Li2MgBr2Cl2 (space group Cmmm, No. 65) by r²SCAN -> ρ_calc 2.966 g/cc, average nearest-neighbour interatomic distance 2.587 Å, a-axis lattice constant 7.406 Å, lattice constant b 10.86 Å, lattice parameter c 3.744 Å, average distance from Br to its 4 nearest neighbors 2.680 Å
Mg3CuAg2 (space group P4/mmm, No. 123) by r²SCAN -> ρ_calc 5.697 g/cc, average nearest-neighbour interatomic distance 2.792 Å, a-axis lattice constant 3.215 Å, lattice parameter c 9.934 Å, average nearest-neighbor distance at the 8-coordinate Cu site 2.731 Å